We ran HSE06 on Ni2Ir3La in P6/mmm and found that its density of states N(E) averaged over approximately E_F ± 0.2 eV is 0.536 states/eV per atom.
When hexagonal Pd2Ge in P-62m is calculated with rSCAN, the density of states N(E) averaged over approximately E_F ± 0.2 eV is 0.237 states/eV per atom.
When HfZrCoNi in Amm2 is calculated with rev-vdW-DF2, the density of states N(E) averaged over approximately E_F ± 0.2 eV is 0.798 states/eV per atom and the ⟨v_F⟩ is 3.052 10⁵ m/s.
When ZnCuAs in P6_3mc is calculated with r²SCAN+D4, the density of states N(E) averaged over approximately E_F ± 0.2 eV is 0.053 states/eV per atom.
When AlNbTi in P6_3/mmc is calculated with LDA, the density of states N(E) averaged over approximately E_F ± 0.2 eV is 0.459 states/eV per atom.
We ran vdW-DF2 on WTiSi in I4mm and found that its density of states N(E) averaged over approximately E_F ± 0.2 eV is 0.513 states/eV per atom and its ⟨v_F⟩ is 3.288 10⁵ m/s.
When inverse Heusler SnRuMn2 in F-43m (-1.5% biaxial strain in the (111) plane) is calculated with r²SCAN+rVV10, the density of states N(E) averaged over approximately E_F ± 0.2 eV is 0.336 states/eV per atom, the ⟨v_F⟩ is 4.696 10⁵ m/s, the spin polarization ratio near the Fermi energy is 55.31 % and the largest on-site spin moment is 3.959 μ_B.
When AgPt2Nb in P4/mmm is calculated with mBEEF, the density of states N(E) averaged over approximately E_F ± 0.2 eV is 0.608 states/eV per atom and the ⟨v_F⟩ is 4.304 10⁵ m/s.
We ran TM on Fe7Pt2 in P-31m and found that its density of states N(E) averaged over approximately E_F ± 0.2 eV is 0.646 states/eV per atom, its spin polarization ratio near the Fermi energy is -51.60 % and its largest on-site spin moment is 2.746 μ_B.
When AgCuSn in P-6m2 is calculated with HSE06, the density of states N(E) averaged over approximately E_F ± 0.2 eV is 0.225 states/eV per atom, the ⟨v_F⟩ is 11.03 10⁵ m/s, the single-crystal elastic constant C11 is 120.9 GPa, the single-crystal elastic constant C12 is 82.69 GPa, the single-crystal elastic constant C13 is 44.93 GPa and the single-crystal elastic constant C33 is 110.0 GPa.
We ran r2SCAN on PdCo3Fe2 in P4mm (on the lattice of Fe2Co3Ni) and found that its density of states N(E) averaged over approximately E_F ± 0.2 eV is 0.576 states/eV per atom, its spin polarization ratio near the Fermi energy is -53.06 % and its largest on-site spin moment is 2.921 μ_B.
When Sc3Ni2Cd in P4/mmm is calculated with PBEsol, the density of states N(E) averaged over approximately E_F ± 0.2 eV is 0.706 states/eV per atom, the Hill-averaged shear modulus G_H is 42.35 GPa, the E_Hill is 110.9 GPa, the single-crystal elastic constant C11 is 162.7 GPa, the single-crystal elastic constant C12 is 61.40 GPa and the single-crystal elastic constant C13 is 78.64 GPa.
When Mo7Ti in P4/mmm (-2% biaxial strain in the (001) plane) is calculated with N12, the density of states N(E) averaged over approximately E_F ± 0.2 eV is 0.511 states/eV per atom, the strain energy is 21.47 meV per atom and the average in-plane stress (σ_xx + σ_yy)/2 (tensile > 0) is -11.09 GPa.
We ran r2SCAN on Ca3Ru2Au in P4/mmm and found that its density of states N(E) averaged over approximately E_F ± 0.2 eV is 0.536 states/eV per atom, its spin polarization ratio near the Fermi energy is 3.06 % and its largest on-site spin moment is 1.241 μ_B.
We ran HSE06 on GaMoB4 in P6/mmm and found that its density of states N(E) averaged over approximately E_F ± 0.2 eV is 0.308 states/eV per atom.
We ran PBEsol on TaSi in Pnma (+0.5% uniaxial strain along [001]) and found that its density of states N(E) averaged over approximately E_F ± 0.2 eV is 0.523 states/eV per atom, its strain energy is 0.385 meV per atom and its axial stress under uniaxial loading (tensile positive) is 1.664 GPa.
When FeWV2Ta2 in P4mm is calculated with PBEsol, the density of states N(E) averaged over approximately E_F ± 0.2 eV is 0.707 states/eV per atom, the spin polarization ratio near the Fermi energy is 11.49 %, the Hill-averaged shear modulus G_H is 73.41 GPa, the E_Hill is 199.0 GPa, the single-crystal elastic constant C11 is 347.7 GPa and the single-crystal elastic constant C12 is 184.7 GPa.
We ran LDA on SrYAl4 in I-4m2 and found that its density of states N(E) averaged over approximately E_F ± 0.2 eV is 0.638 states/eV per atom.
We ran AM05 on Nb4Li3 in P6/mmm (remark: doubtful) and found that its density of states N(E) averaged over approximately E_F ± 0.2 eV is 1.073 states/eV per atom.
When WTaSi2C4 in P3m1 is calculated with PBEsol, the density of states N(E) averaged over approximately E_F ± 0.2 eV is 0.325 states/eV per atom, the Hill-averaged shear modulus G_H is 93.60 GPa, the E_Hill is 247.1 GPa, the single-crystal elastic constant C11 is 397.2 GPa, the single-crystal elastic constant C12 is 128.9 GPa and the single-crystal elastic constant C13 is 130.7 GPa.
When Sn2ZnY in P4/nmm (-1% biaxial strain in the (001) plane) is calculated with PBEsol, the density of states N(E) averaged over approximately E_F ± 0.2 eV is 0.407 states/eV per atom, the strain energy is 1.747 meV per atom and the average in-plane stress (σ_xx + σ_yy)/2 (tensile > 0) is -1.331 GPa.
We ran LAK on CuAgTi2 in P4mm and found that its density of states N(E) averaged over approximately E_F ± 0.2 eV is 0.588 states/eV per atom and its ⟨v_F⟩ is 3.635 10⁵ m/s.
When Ag2RuW in I-4m2 is calculated with revTPSS, the density of states N(E) averaged over approximately E_F ± 0.2 eV is 0.603 states/eV per atom and the ⟨v_F⟩ is 2.887 10⁵ m/s.
We ran HSE12s on Y3RhAl3Sn2 in P-62m and found that its density of states N(E) averaged over approximately E_F ± 0.2 eV is 0.219 states/eV per atom, its Hill-averaged shear modulus G_H is 62.00 GPa, its E_Hill is 150.4 GPa, its single-crystal elastic constant C11 is 143.8 GPa, its single-crystal elastic constant C12 is 47.14 GPa and its single-crystal elastic constant C13 is 58.76 GPa.
When Sc3N2 in P-3m1 is calculated with HSE06, the density of states N(E) averaged over approximately E_F ± 0.2 eV is 0.259 states/eV per atom, the Hill-averaged shear modulus G_H is 85.43 GPa, the E_Hill is 211.2 GPa, the single-crystal elastic constant C11 is 321.2 GPa, the single-crystal elastic constant C12 is 76.58 GPa and the single-crystal elastic constant C13 is 42.74 GPa.
We ran WC on ZnAgAu2 in P4/mmm and found that its density of states N(E) averaged over approximately E_F ± 0.2 eV is 0.268 states/eV per atom and its ⟨v_F⟩ is 11.43 10⁵ m/s.
We ran LDA on MoTi in Imma and found that its density of states N(E) averaged over approximately E_F ± 0.2 eV is 1.250 states/eV per atom and its ⟨v_F⟩ is 3.214 10⁵ m/s.
When Mo2ZnC in P-6m2 is calculated with HSE06, the density of states N(E) averaged over approximately E_F ± 0.2 eV is 0.297 states/eV per atom and the ⟨v_F⟩ is 3.367 10⁵ m/s.
When PbCdCu2S2Se2 in C2 (+1.2% shear strain between [010] and [100]) is calculated with LDA, the density of states N(E) averaged over approximately E_F ± 0.2 eV is 0.273 states/eV per atom.
We ran r2SCAN on Ni3Zn2Si in R-3m and found that its density of states N(E) averaged over approximately E_F ± 0.2 eV is 0.334 states/eV per atom.
We ran PBEsol on V2NSb in P6_3/mmc and found that its density of states N(E) averaged over approximately E_F ± 0.2 eV is 1.125 states/eV per atom, its Hill-averaged shear modulus G_H is 30.73 GPa, its E_Hill is 86.28 GPa, its single-crystal elastic constant C11 is 198.1 GPa, its single-crystal elastic constant C12 is 149.7 GPa and its single-crystal elastic constant C13 is 93.70 GPa.
When RuAuCaSi2 in I-4m2 is calculated with PBEsol, the density of states N(E) averaged over approximately E_F ± 0.2 eV is 0.480 states/eV per atom, the Hill-averaged shear modulus G_H is 68.18 GPa, the E_Hill is 174.1 GPa, the single-crystal elastic constant C11 is 201.3 GPa, the single-crystal elastic constant C12 is 93.44 GPa and the single-crystal elastic constant C13 is 90.99 GPa.